Simulation summary

bilayer of GaSe-type GaInS2 (S-In-Ga-S from the bottom) on SnSe2 sliding from AbC AbbA to AbC BccB stacking, stacking notation starts at the bottom, capitals mark anions, common in-plane lattice imposed on the layers
functional: rev-vdW-DF2
remark: not checked against measurements; sensitive to the choice of valence shells
interlayer binding energy (in AbC AbbA stacking): 16.85 meV/Å²
per-cell sliding energy barrier out of AbC AbbA stacking: 19.31 meV per unit cell
interlayer sliding barrier per unit area leaving AbC AbbA stacking: 1.558 meV Å⁻²
energy barrier to sliding out of AbC BccB stacking: 13.21 meV per unit cell
peak interlayer shear stress (out of AbC AbbA stacking): 339 MPa

ZrSi2 (Cmcm), Cr on Si's site, the lowest of the inequivalent sites
functional: r2SCAN
remark: not checked against measurements
defect formation energy of dissolved Cr, chemical potentials fixed by bulk Cr and bulk Si: 1.16 eV

NbOI₂-type monolayer NbOClBr oriented with Cl above and Br below, initialized with a polar distortion and relaxed
functional: PBEsol
remark: not checked against measurements
metal-oxygen chain-axis lattice constant: 3.866 Å
repeat distance along the halogen-bridged axis: 6.815 Å
thickness between the outermost atomic planes: 4.01 Å
metal dimerisation, long minus short metal-metal distance across the halogen bridges: 0.886 Å
in-plane P_2D: 134 pC/m
voltage of the top-side vacuum with respect to the bottom-side vacuum: -0.438 V

gas-phase ligand exchange Cu(dmap)2 + AlCl3 → Cu(dmap)Cl + Al(dmap)Cl2, dmap: 1-dimethylamino-2-propoxide
functional: transition-state theory with Eckart tunneling on ωB97M-V//ωB97X-D3(BJ)
remark: not checked against measurements; in ωB97M-V at 300 °C it's limited by collisions, so only an upper bound; overstated, as the saddle lies below the reactants; the pair may be trapped as a complex
log10(k∞/cm³ molecule⁻¹ s⁻¹) at 100 °C: -9.6
log10(k∞/cm³ molecule⁻¹ s⁻¹) at 200 °C: -9.6
log10(k∞/cm³ molecule⁻¹ s⁻¹) at 300 °C: -9.5
log10(k∞/cm³ molecule⁻¹ s⁻¹) at 400 °C: -9.5